Relaxed structures from a DFT study of As on Ge's site next to interstitial H in GeO2 (P42/mnm)

They can include metastable forms, forms that only their symmetry keeps from distorting, and reference structures, such as a clean host or a free molecule. Many lattices were held, and may come from another functional. Learned potentials proposed many of the starting structures, and made any amorphous part.

A supercell with the defect (1 As, 47 Ge, 1 H and 96 O atoms, charge +1, net moment 1 μB), relaxed in HSE06:
145
Lattice="0 8.8233 8.6103 8.8233 0 -8.6103 0 8.8233 -8.6103" pbc="T T T"
O 7.508 7.469 -14.365
Ge 8.772 8.866 -14.278
O 7.971 5.266 -12.918
Ge 6.627 6.619 -12.909
O 5.28 7.972 -12.918
O 7.95 9.688 -12.873
O 7.475 7.469 -11.476
Ge 4.413 8.821 -11.482
O 5.754 10.179 -11.471
O 7.47 11.885 -11.472
O 7.963 5.262 -10.049
Ge 6.614 6.617 -10.045
O 5.261 7.967 -10.044
O 3.544 9.666 -10.042
O 7.963 9.675 -10.036
Ge 6.609 11.029 -10.042
O 5.265 12.386 -10.045
O 7.969 14.091 -10.046
O 7.48 3.045 -8.615
Ge 8.819 4.423 -8.618
O 5.757 5.757 -8.611
O 3.053 7.449 -8.596
O 7.466 7.466 -8.612
Ge 4.41 8.818 -8.613
Ge 8.821 8.823 -8.61
O 5.74 10.182 -8.603
O 3.077 11.893 -8.611
O 7.464 11.88 -8.609
Ge 8.812 13.227 -8.61
Ge 6.605 2.219 -7.165
O 5.277 3.549 -7.175
O 3.586 5.212 -7.175
O 7.962 5.261 -7.178
Ge 2.289 6.477 -7.159
Ge 6.617 6.612 -7.18
O 5.261 7.973 -7.179
O 3.476 9.626 -7.167
O 7.96 9.677 -7.184
Ge 6.61 11.029 -7.176
Ge 2.206 11.11 -7.171
O 5.27 12.388 -7.171
O 7.968 14.093 -7.175
Ge 6.603 15.431 -7.172
O 7.953 0.858 -7.134
H 1.82 8.676 -7.064
O 1.076 8.031 -7.02
O 7.467 7.469 -5.751
Ge 8.82 8.823 -5.769
O 5.762 1.356 -5.73
O 3.067 3.052 -5.741
O 7.473 3.062 -5.731
Ge 4.433 4.386 -5.719
Ge 8.816 4.423 -5.734
O 1.359 5.746 -5.735
O 5.759 5.759 -5.742
O 3.115 7.409 -5.727
Ge 4.422 8.812 -5.732
O 1.331 10.204 -5.739
O 5.745 10.18 -5.747
O 3.068 11.888 -5.734
O 7.466 11.878 -5.742
Ge 4.421 13.243 -5.742
Ge 8.816 13.222 -5.74
O 5.772 14.597 -5.735
Ge 6.608 2.217 -4.292
O 5.271 3.553 -4.292
O 3.557 5.247 -4.301
O 7.968 5.269 -4.303
Ge 2.211 6.614 -4.296
Ge 6.618 6.618 -4.314
O 0.856 7.987 -4.289
O 5.277 7.977 -4.299
O 3.546 9.666 -4.31
O 7.963 9.674 -4.331
Ge 2.205 11.032 -4.297
Ge 6.609 11.032 -4.309
O 0.856 12.386 -4.303
O 5.266 12.388 -4.307
O 3.559 14.092 -4.312
Ge 2.212 15.436 -4.313
O 3.063 3.054 -2.875
Ge 0.003 4.412 -2.873
Ge 4.405 4.412 -2.863
O 1.35 5.768 -2.87
O 5.759 5.76 -2.88
O 3.062 7.468 -2.867
O 7.472 7.47 -2.881
Ge 4.408 8.823 -2.869
O 1.35 10.181 -2.863
O 5.757 10.182 -2.874
O 3.064 11.884 -2.87
O 7.469 11.881 -2.873
Ge 0.001 13.233 -2.868
Ge 4.403 13.245 -2.882
O 1.356 14.586 -2.872
O 5.761 14.588 -2.871
O 3.066 16.287 -2.874
Ge 0.007 8.82 -2.842
Ge 6.601 6.598 -1.457
O 7.949 9.685 -1.49
O 0.856 16.796 -1.507
Ge 2.219 2.219 -1.449
O 0.858 3.564 -1.439
O 3.557 5.267 -1.435
Ge 2.209 6.616 -1.432
O 0.858 7.969 -1.425
O 5.27 7.968 -1.439
O 3.561 9.678 -1.435
Ge 2.207 11.03 -1.432
Ge 6.582 11.066 -1.443
O 0.858 12.388 -1.429
O 5.263 12.387 -1.445
O 3.556 14.08 -1.43
Ge 2.217 15.428 -1.439
As 8.752 8.87 -0.104
O 1.356 1.398 -0.006
Ge 4.418 4.419 0.001
O 1.353 5.764 -0.001
O 5.761 5.762 -0.003
O 3.065 7.468 0.001
O 7.457 7.457 -0.013
Ge 4.413 8.819 -0.002
O 1.353 10.178 0
O 5.778 10.171 -0.005
O 3.069 11.879 -0.001
Ge 4.429 13.213 -0.011
O 1.336 14.606 0.014
O 0.85 3.577 1.435
O 3.561 5.267 1.438
Ge 2.208 6.618 1.434
O 0.853 7.969 1.425
O 5.278 7.972 1.436
O 3.566 9.676 1.432
Ge 2.21 11.023 1.432
O 0.858 12.386 1.433
O 1.353 5.764 2.867
O 3.066 7.469 2.866
Ge 4.413 8.823 2.871
O 1.351 10.175 2.86
O 0.86 7.963 4.267
O 3.555 9.67 4.305
Ge 2.203 11.024 4.297
O 0.852 12.377 4.303
Ge 0.013 8.809 5.666
O 1.345 10.178 5.729
